Computed values

We ran HSE06 on r2SCAN geometries on the O atom (of those within 4 Å) whose 1s level changes most at interstitial H (charge -1) in am-InGaZnO4 (remark: such values missed their lab check; a learned potential made the glass; some sites aren't minima in HSE06; some sites include a lasting rearrangement of the glass; most sites probably have a lower form) and found that its ¹⁷O C_Q magnitude (mean of the 8 sites with 2 In and 1 Ga neighbors) is 4.81 MHz, its size of the quadrupole coupling C_Q of ¹⁷O (mean over the 5 sites where it's bonded to 2 In, 1 Ga and 1 Zn) is 3.48 MHz, its size of the quadrupole coupling C_Q of ¹⁷O (mean over the 3 sites where it's bonded to 3 In) is 5.45 MHz, its ¹⁷O C_Q magnitude (mean of the 3 sites with 1 In and 2 Ga neighbors) is 5.16 MHz, its size of the quadrupole coupling C_Q of ¹⁷O (mean over the 4 sites where it's bonded to 1 In, 1 Ga and 1 Zn) is 4.29 MHz and its size of the quadrupole coupling C_Q of ¹⁷O (mean over the 16 sites where it's bonded to 1 In, 1 Ga and 2 Zn) is 2.60 MHz.